First-principles data

DD-RSH-CAM gives the point defect F$_{\mathrm{i}}$ in Bi$_{3}$SbTe$_{6}$ in R$\bar{3}$m, rhombohedral (alloy with ordered site occupancies) (remark: a lower state may be missing; a charge may not be stable; a further charge may be stable; this method missed its lab check) an upper limit of the stable charge-state range of 1 e and a lower limit of the stable charge states of -1 e.

HSE06 ΔSCF on r2SCAN+rVV10 geometries predicts that a Zr atom (bonded to 4 Cl, and to O of the surface) of intact adsorbed ZrCl4 on α-quartz SiO$_{2}$(10$\bar{1}$0) with 7.6 vicinal silanols per nm² (surface concentration Γ = 0.76 nm⁻²) (remark: not checked against measurements; less sure for a transition metal in a compound) has a Zr 3d5/2 BE shift from Zr with 4 bonded Cl neighbors in ZrCl$_{4}$ vapor of -0.91 eV.

PBEsol ΔSCF on r2SCAN+rVV10 geometries predicts that an F atom (bonded to C, and to Hf of the surface) of intact adsorbed hexafluorobutadiene on pristine ($\bar{1}$11) facet of m-HfO$_{2}$ (surface concentration Γ = 0.76 nm⁻²) (remark: not checked against measurements; at best metastable, as a reacted form is lower) has a F 1s core-level shift relative to F bonded to C in gas-phase C$_{4}$F$_{6}$ (heavy-atom neighbor at 1.31 Å) of -3.09 eV.

HSE06 on r2SCAN geometries predicts that an O atom (bonded to 2 In and 1 Zn; 3.34 Å from the defect) at two interstitial H from a split H2 (charge 0; as one H on metal and a hydroxyl; the metals nearest to either H are Zn at 1.7 Å, Zn at 1.7 Å, Zn at 2.3 Å, Zn at 2.4 Å and Zn at 2.6 Å) in a-InZnO (In:Zn = 1:5) (remark: such values missed their lab check; a learned potential made the glass; the sign means little, as η is near 1) has a ¹⁷O quadrupole coupling C_Q (eQV_zz/h) of 3.80 MHz.

rev-vdW-DF2 gives B_Al in NiAl(100) (Al-terminated, top-plane site) a height h of B above the top atoms of the bare surface of -0.69 Å, a Δr(B) relative to the lattice site of 0.69 Å, a shortest B–Ni distance of 1.98 Å, a shortest B–Al distance of 2.25 Å, an AIM atomic charge q_B of -0.37 e and a Δr$_{max}$ (host atoms) of 0.21 Å.

HSE06 on r2SCAN geometries predicts that an In atom (bonded to 6 O at 2.11 to 2.40 Å) in a-In–Ga–Zn–O with cation ratio In:Ga:Zn = 2:3:1 (non-defective cell, melt-quench realization 6) (remark: such values missed their lab check, which had only other elements; a learned potential made the glass) has an indium-115 quadrupolar coupling C_Q of 67 MHz.

rev-vdW-DF2 gives atomic Cl adsorbed on Ni/Si-terminated NiSi(111) precovered with 1.9 dmap per nm² (1.54 nm² cell, dmap: 1-dimethylamino-2-propoxide) (remark: the layer has a lower arrangement that the search missed) a shortest Cl–Si bond length between adsorbate and surface of 2.14 Å.

r²SCAN gives Au at the Σ5 (001) twist grain boundary in bcc Mo (one solute atom per 0.99 nm²) (remark: this method missed its lab check) a segregation energy at the most stable site, relative to a substitutional site in bulk Mo (negative = favorable segregation) of -1.24 eV.